Computed values

ScWN3 (space group P21/m); MACE-MPA-0 (machine-learned potential); E<sub>form</sub> -1.0 eV atom⁻¹
In5Al2P7 (space group P1), Cd substituting for In (site 3 of 5), 1 in 10; DFT-r2SCAN; substitution energy E<sub>sub</sub> 1.2 eV
Hf<sub>2</sub>S<sub>3</sub>, thin (010)-oriented layer, ca. 11 Å thick, outermost sulfur exchanged for selenium; DFT-PBEsol; near-Fermi-level density of states (DOS, window half-width ≈ 0.2 eV) 0.380 states/eV per atom
Zn<sub>5</sub>Hg<sub>3</sub>S<sub>3</sub>Se<sub>5</sub> (space group P3m1), neutral vacancy on the sulfur sublattice (site 3 of 3), 48-atom supercell; DFT-HSE06; average outward displacement of the defect's nearest neighbors -0.357 Å; maximum change in position of a host atom 0.583 Å
SnFeAg<sub>2</sub>SeS<sub>3</sub> (space group Pmn2<sub>1</sub>); PET-OMat-S (machine-learned potential) (remark: not the ground state); B<sub>0</sub> 52 GPa
AgPd<sub>14</sub>Mn (space group P4/mmm), neutral vacancy on the palladium sublattice (site 2 of 5), 32-atom supercell; DFT-PBEsol; near-Fermi-level density of states (DOS, window half-width ≈ 0.4 eV) 1.327 states/eV per atom; spin polarization near E<sub>F</sub> 2.88 %; net spin magnetisation per cell 11.72 Bohr magnetons; largest on-site spin moment 4.024 Bohr magnetons
ZrHf<sub>3</sub>O (space group R-3m), zirconium-site titanium, substitution level 1/7; BEEF-vdW (remark: doubtful: it includes the strain energy of another functional's geometry); substitution energy E<sub>sub</sub> 0.2 eV
Y2FeC2 (space group C2/m); DFT-r2SCAN; cell length a 10.91 Å; unit cell dimension b 5.067 Å; unit cell dimension c 6.676 Å; density 5.388 g/cm3; average nearest-neighbor distance 2.091 Å; ∠(a, c) of the conventional cell 120.6 °
NiTiHf<sub>2</sub> (space group P4/mmm), (110) surface plane, t<sub>film</sub> = 8.8 Å; SG4 (remark: doubtful: it includes the strain energy of another functional's geometry); surface energy σ 1.9 J/m2
Nb<sub>4</sub>Ta<sub>3</sub>CN<sub>6</sub> (space group I4mm); MACE-MPA-0 (machine-learned potential); c<sub>44</sub> 70.72 GPa; Voigt-Reuss-Hill Poisson ratio ν<sub>VRH</sub> 0.357
Ni<sub>3</sub>Ge<sub>2</sub> (space group R-3m), (10-11) surface plane, t<sub>film</sub> = 8.3 Å; SG4; WF 4.5 eV
ScCu2Al (space group Fm-3m), (110) surface, 8.7 Å film; DFT-r2SCAN; near-Fermi-level density of states (DOS, window half-width ≈ 0.2 eV) 0.523 states/eV per atom
Mg4Rh2SnGe (space group P-6m2), (11-20) surface, 11.0 Å film; HISS; calculated band gap 0.0 eV
Au6Cu7 (space group R-3m); DFT-PBEsol; near-Fermi-level density of states (DOS, window half-width ≈ 0.4 eV) 0.314 states/eV per atom
Na2Li2ZrS2O2 (space group C2/m); DFT-r2SCAN; E<sub>form</sub> -2.0 eV atom⁻¹
Au<sub>4</sub>ZrLi (space group F-43m); rSCAN (remark: doubtful: it includes the strain energy of another functional's geometry); E<sub>form</sub> -0.2 eV atom⁻¹
Co<sub>4</sub>LaCaGe<sub>4</sub> (space group P4/mmm), lanthanum-site zirconium, substitution level 1/4; DFT-r2SCAN; substitution energy E<sub>sub</sub> 0.9 eV
Pt<sub>6</sub>RhRu (space group P4/mmm), neutral vacancy on the ruthenium sublattice, 32-atom supercell; DFT-HSE06; near-Fermi-level density of states (DOS, window half-width ≈ 0.4 eV) 1.083 states/eV per atom
Cu<sub>2</sub>Ru<sub>3</sub>TaTi<sub>4</sub> (space group Cm), neutral tantalum-on-titanium antisite defect (site 4 of 4), 30 atoms per supercell, pure elements as reference; DFT-r2SCAN; formation energy E<sub>f</sub> 0.8 eV
Pd4Si (space group Fdd2); WC (remark: doubtful: it includes the strain energy of another functional's geometry); E<sub>form</sub> -0.4 eV atom⁻¹
Ni<sub>7</sub>Co (space group P-6m2); v2-sregTM; near-Fermi-level density of states (DOS, window half-width ≈ 0.4 eV) 1.430 states/eV per atom; spin polarization near E<sub>F</sub> -74.70 %; largest on-site spin moment 1.856 Bohr magnetons
PtTeCl<sub>2</sub>, two-dimensional structure; DFT-HSE06; ionisation energy 7.4 eV
GaCoZr<sub>2</sub> (space group P2<sub>1</sub>/m), (010) surface plane, t<sub>film</sub> = 11.3 Å; DFT-r2SCAN; average nearest-neighbor distance 2.494 Å; z<sub>max</sub> − z<sub>min</sub> of the slab's atomic positions 9.877 Å; minimum atomic pair distance r<sub>min</sub> 2.417 Å
Rh2Al3 (space group P-3m1), neutral Al vacancy (6-fold site), 30-atom cell; DFT-r2SCAN; average outward displacement of the defect's nearest neighbors -0.025 Å; maximum change in position of a host atom 0.044 Å
HfSe (space group I4<sub>1</sub>md); DFT-r2SCAN; atomic volume 19 Å3/atom
D019 Ir<sub>3</sub>W, tungsten-site yttrium, with 16.7% yttrium; DFT-r2SCAN; near-Fermi-level density of states (DOS, window half-width ≈ 0.4 eV) 0.455 states/eV per atom
CdLiAgSiSe<sub>4</sub> (space group I-4); PET-OMAD-S+D3(BJ) (machine-learned potential); c<sub>44</sub> 14.31 GPa; highest Γ-point phonon frequency of the simulation cell 432.1 cm-1; Voigt-Reuss-Hill Poisson ratio ν<sub>VRH</sub> 0.372; aggregate compressional wave velocity V<sub>P</sub> 3.642 km s⁻¹; shear sound speed (polycrystalline) 1.644 km s⁻¹; elastic Debye temperature θ<sub>D</sub> 193.8 K
AuPd<sub>3</sub>Cr (space group C2/c), (110) surface plane, t<sub>film</sub> = 8.6 Å; HSEsol (remark: not the ground state); WF 4.9 eV
SrCaPI (space group R3m), La substituting for Ca, 1 in 7; DD-RSH-CAM; calculated ε(lowest unoccupied) − ε(highest occupied) 0.000 eV
GaY<sub>2</sub>Si<sub>2</sub>, thin (100)-oriented layer, ca. 8 Å thick, in the ordered crystal's own setting, outermost Y sites occupied by Lu; DFT-r2SCAN; near-Fermi-level density of states (DOS, window half-width ≈ 0.2 eV) 0.427 states/eV per atom
A15 RhCr<sub>3</sub> (space group Pm-3n), chromium-site calcium, substitution level 1/24; DFT-r2SCAN (remark: doubtful); near-Fermi-level density of states (DOS, window half-width ≈ 0.4 eV) 0.936 states/eV per atom; spin polarization near E<sub>F</sub> 4.69 %; net spin magnetisation per cell 5.584 Bohr magnetons; largest on-site spin moment 2.973 Bohr magnetons
PdLiKCl<sub>6</sub> (space group P312), chlorine-site bromine, substitution level 1/36; r2SCAN+rVV10; substitution energy E<sub>sub</sub> 0.2 eV